Compound	System	Method	Result
gaseous CFBr	name: bromofluoromethylene	ωB97M-V//ωB97X-D3(BJ)	Br 4p character of the orbital vacated on vertical ionization 33 %; C 2p character of the orbital vacated on vertical ionization 31 %; C 2s character of the orbital vacated on vertical ionization 23 %; F 2p character of the orbital vacated on vertical ionization 9 %; RMS radius of the orbital vacated by vertical ionization 1.6 Å
gaseous SiHFBr2	name: dibromofluorosilane	ωB97M-V//ωB97X-D3(BJ)	Br 4p character of the orbital vacated on vertical ionization 99 %; RMS radius of the orbital vacated by vertical ionization 2.2 Å
gaseous ZnMeBr	name: bromo(methyl)zinc	ωB97M-V//ωB97X-D3(BJ)	Br 4p character of the orbital vacated on vertical ionization 98 %; RMS radius of the orbital vacated by vertical ionization 1.3 Å
gaseous ScBr3	name: scandium tribromide	ωB97M-V//ωB97X-D3(BJ)	Br 4p character of the orbital vacated on vertical ionization 100 %; RMS radius of the orbital vacated by vertical ionization 2.7 Å
gaseous BrF	name: bromine monofluoride	ωB97M-V//ωB97X-D3(BJ)	Br 4p character of the orbital vacated on vertical ionization 86 %; F 2p character of the orbital vacated on vertical ionization 14 %; RMS radius of the orbital vacated by vertical ionization 1.3 Å
gaseous MgBr(OH)	name: bromo(hydroxo)magnesium	ωB97M-V//ωB97X-D3(BJ)	Br 4p character of the orbital vacated on vertical ionization 86 %; O 2p character of the orbital vacated on vertical ionization 13 %; RMS radius of the orbital vacated by vertical ionization 1.8 Å